Simulation summary

LAK on r²SCAN geometries run on a-InGaZnO (In:Ga:Zn = 1:4:1), O atom (bonded to 1 In, 2 Ga and 1 Zn; 3.38 Å from the defect) at interstitial H (charge -1; as a hydroxyl; nearest metals Ga at 2.4 Å, In at 2.4 Å, Ga at 2.5 Å, Zn at 2.6 Å and Ga at 2.7 Å) (remark: such values missed their lab check; a learned potential made the glass; metals trap two of the electrons, and in HSE06 such forms are almost never as stable as charge +1) finished: ¹⁷O quadrupole coupling constant (C_Q) = -2.38 MHz